Simulation summary

With r2SCAN, we obtain for CsAcPdO$_3$ in C2/m, monoclinic a m$_e$* along b of 0.17 m0, an effective electron mass at 6° to the a direction of 1.8 m0 and an electron mass 6° off the ab-plane normal of 19 m0.
With r²SCAN+rVV10, we obtain for C$_{10}$H$_{16}$Br$_6$In$_2$P$_2$ in Pm, monoclinic a m$_e$* along b of 0.98 m0, an electron effective mass at 20° from [10$\bar{1}$] of 2.0 m0 and an electron effective mass at 13° from [101] of 6.8 m0.